DFT results

- C on O's site with added H near the interface of amorphous HfO2 on amorphous InGaZnO4, 1.0 Å into the amorphous InGaZnO4 from interface 2: HISS (remark: one site in one model; a metastable level in HSE06; the glass itself may hold the carrier; the passivant doesn't stay bonded at the defect; includes a wider rearrangement of the stack; the same calculation in HSE06 missed its lab check) transition level above valence band of amorphous InGaZnO4 (+4/+3) 2.97 eV
- the transition state in the aqueous oxidation of the Si-Si bond of SiH2(SiH3)-SiH3 (a cluster model of silicon) by H2O2 with HCl, 3 further explicit waters, etchant at 1 mol/L, its parts already together, one-step oxidation; at this point: 2 Si-O bonds form, Si-Si breaks, O-O breaks and 2 H transfers: ωB97M-V/SMD//B3LYP-D4 Si-Si Wiberg bond order (bond to the leaving group) 0.82, intrinsic atomic orbital charge on the central Si 0.17 e, intrinsic atomic orbital charge on the leaving Si 0.57 e, Si-O Wiberg bond order (forming bond) 0.12
- the Si vacancy on Si-terminated C11b MoSi2(101), ideal cut, lowest-energy termination: PBEsol + transition-state theory with r2SCAN vibrations (remark: the same calculation in r2SCAN missed its lab check on pure metals' adatoms; this ideal face wouldn't be stable in equilibrium) log10 of the defect's own diffusion coefficient in cm²/s at 300 °C (along [010]) -11.4
- monoclinic hafnium oxide, calcium-lithium pair (Ca_Hf–Li_i), charge 0, spin 1/2, about C1 symmetry, nucleus: Hf with 7 O at 2.05 to 2.24 Å, 2.12 Å from the atom with the most spin: PBEsol on HSE06 geometries (remark: this charge is never the stable one) net spin on the atom (in its Voronoi cell) -0.004 electrons